formula, space group, system, functional, remark, result, expt.
Al2Se3, P3m1, "sheet, 1 layer", sX-LDA, -, calculated min. direct gap 2.321 eV, "bulk Al2Se3 (wurtzite, P63mc): band gap 3.1 eV (298 K)"
Bi2ClO4Tm, P4/mmm, "S at the Cl position, 1 in every 4 substituted", HSE06, -, total spin moment per cell 8.997 μB; largest atomic spin magnetic moment 2.102 μB, -
TaPd6Al, P4/mmm, "In substituting for Pd (next to 4 Al and 8 Pd), 1 in 24", rMS-RPBEl, -, electronic density of states near the Fermi level (within about 0.4 eV) 0.446 states/eV per atom, -
GeHf2, I4/mcm, "Zn at the Ge position, 1 in every 8 substituted", PBEsol, -, electronic density of states near the Fermi level (within about 0.4 eV) 0.588 states/eV per atom, -
AuCuGa2O4(11-20) slab, P-6m2, 4.5 Å thick film, HSE06, -, calculated min. direct gap 1.568 eV, -
Ge2Si5C, Cm, "(010) surface, 9.2 Å film", HSEsol, doubtful: it includes the strain energy of another functional's geometry, E_surf 1.05 J/m², -
Ti3InS6, R-3, "neutral Ti vacancy (site 1 of 2), 40-atom cell, from the pure elements", r²SCAN, -, defect formation energy 5.09 eV, -
monoclinic HfO2, P2_1/c, "Y at the Hf position, 25% Y substitution", PBE0, -, calculated energy gap between occupied and unoccupied states 0.000 eV; total spin moment per cell 1 μB; largest atomic spin magnetic moment 0.309 μB, -
BiGa2O6Sb, Cm, -, PBEsol, -, volume 12.9 Å^3/atom, -
NbSiY, P4/nmm, "Ta at the Nb position, 1 in every 8 substituted", PBEsol, -, electronic density of states near the Fermi level (within about 0.4 eV) 0.814 states/eV per atom, -
AsBa2Pt8, Cm, "neutral Ba-site vacancy, 33 atoms/cell", HSE03, -, electronic density of states near the Fermi level (within about 0.4 eV) 0.435 states/eV per atom, -
Ga2LaNiRh, P4/nmm, -, LDA, doubtful: it includes the strain energy of another functional's geometry, ΔEf -0.70 eV atom⁻¹, -
Cu2SnTe3, Cm, "Ir at the Sn position, 1 in every 5 substituted", r²SCAN, -, electronic density of states near the Fermi level (within about 0.4 eV) 0.272 states/eV per atom, -
Y4InS2, P21/m, "Ge substituting for In, 1 in 4", r2SCAN+SOC, doubtful: it includes the strain energy of another functional's geometry, energy of substitution -0.48 eV, -
S8Ta2VW, P-6m2, -, HSE06+D3(BJ), -, spin polarisation in the vicinity of the Fermi level -31.76 %; largest atomic spin magnetic moment 1.081 μB, -
CaCu4Mg2, I4/mmm, "neutral Ca-on-Mg antisite, 28 atoms/cell", HSE06, -, electronic density of states near the Fermi level (within about 0.4 eV) 0.327 states/eV per atom, -
HgMgS2(110) slab, Pmc2_1, 10.6 Å thick film, PBEsol, -, ionization potential (IP) 6.08 eV, -
2H-NbS2, -, "Se at the S position, 1 in every 16 substituted", MS-B86bl, doubtful: it includes the strain energy of another functional's geometry, energy of substitution 0.16 eV, -
Ba2GaSr(110) slab, P4/mmm, 11.6 Å thick film, PBEsol, -, WF 2.58 eV, -
Ga2SSe, R3m, "neutral Se-on-Ga antisite (next to 1 Ga and 3 Se), 28 atoms/cell", r²SCAN, -, total spin moment per cell 3.001 μB; largest atomic spin magnetic moment 0.594 μB, -
Co5Ga6(001) slab, Immm, 6.0 Å thick film, PBEsol, -, E_surf 1.66 J/m², -
TiW6(11-20) slab, R-3, 5.9 Å thick film, r²SCAN, -, electronic density of states near the Fermi level (within about 0.2 eV) 1.044 states/eV per atom, -
Be2Hf(11-20) slab, P6/mmm, 3.8 Å thick film, r2SCAN+SOC, doubtful: it includes the strain energy of another functional's geometry, E_surf 2.55 J/m², -
TaW7, P-4m2, "neutral interstitial H atom, 32 atoms/cell", r²SCAN, -, electronic density of states near the Fermi level (within about 0.4 eV) 0.430 states/eV per atom, -